Calculated properties

Rb$_{4}$K$_{4}$SeS$_{3}$ (No. 6) by optB88-vdW (remark: doubtful: it includes the strain energy of another functional's geometry) => excess enthalpy over a mechanical mixture of Pnma RbKS and Pnma RbKSe 2.166 meV per atom